Zr5WC3 in P3m1; MACE-MPA-0 (machine-learned potential); elastic constant C44 30.83 GPa; Poisson's ratio (Hill average) 0.313; longitudinal speed of sound in a polycrystal 4.926 km/s; transverse speed of sound in a polycrystal 2.569 km/s; elastic Debye temperature 338.3 K
MgHfIrTl in F-43m; HSE; elastic constant C44 85.77 GPa; Poisson's ratio (Hill average) 0.385
RuRh3Ga4 in P4/mmm; PET-OMAD-S (machine-learned potential); elastic constant C44 87.49 GPa; Poisson's ratio (Hill average) 0.316; longitudinal speed of sound in a polycrystal 5.288 km/s; transverse speed of sound in a polycrystal 2.743 km/s; elastic Debye temperature 385.5 K
HfIrAu2 in P4/mmm; PET-OMAD-S (machine-learned potential); elastic constant C44 97.39 GPa; Poisson's ratio (Hill average) 0.347; longitudinal speed of sound in a polycrystal 3.947 km/s; transverse speed of sound in a polycrystal 1.909 km/s; elastic Debye temperature 250.7 K
TiFe₄S₄ in I4/m; GGA-PBEsol; elastic constant C44 56.22 GPa; highest zone-centre vibration of the computed cell 442.6 cm⁻¹; largest spin moment on one atom 1.198 μB; energy of mixing from Ti5S4 and Fe5S4 in the I4/m structure 72.09 meV/atom
Li₂SiTeO₆ in R3; SevenNet-0 (machine-learned potential); elastic constant C44 6.18 GPa; Poisson's ratio (Hill average) 0.337
In5AlAs2Sb4 in P3m1; MACE-MPA-0 (machine-learned potential); elastic constant C44 15.28 GPa; Poisson's ratio (Hill average) 0.314; Vickers hardness (empirical estimate) 2.785 GPa; longitudinal speed of sound in a polycrystal 3.603 km/s; transverse speed of sound in a polycrystal 1.877 km/s; elastic Debye temperature 195.5 K
KBiSTe in R3m; PET-OMAD-S (machine-learned potential); elastic constant C44 19.54 GPa; Poisson's ratio (Hill average) 0.253; longitudinal speed of sound in a polycrystal 3.158 km/s; transverse speed of sound in a polycrystal 1.815 km/s; elastic Debye temperature 190.8 K
MgYSn2 in P4/mmm; HSEsol; elastic constant C44 27.61 GPa; Poisson's ratio (Hill average) 0.322; longitudinal speed of sound in a polycrystal 4.015 km/s; transverse speed of sound in a polycrystal 2.059 km/s; elastic Debye temperature 238.6 K
Co₂Al₂Si in P3̄m1; MACE-MPA-0 (machine-learned potential); elastic constant C44 104.3 GPa; Poisson's ratio (Hill average) 0.278; longitudinal speed of sound in a polycrystal 7.785 km/s; transverse speed of sound in a polycrystal 4.319 km/s; elastic Debye temperature 609.5 K
TiSiO₄ in I4₁/amd; r²SCAN; elastic constant C44 114.1 GPa; highest zone-centre vibration of the computed cell 1030 cm⁻¹; Poisson's ratio (Hill average) 0.303; longitudinal speed of sound in a polycrystal 9.957 km/s; transverse speed of sound in a polycrystal 5.291 km/s; elastic Debye temperature 825.1 K
La₂NiGaC in P4/mmm; PET-OMat-S (machine-learned potential); elastic constant C44 26.33 GPa; Poisson's ratio (Hill average) 0.356; longitudinal speed of sound in a polycrystal 4.186 km/s; transverse speed of sound in a polycrystal 1.980 km/s; elastic Debye temperature 238.9 K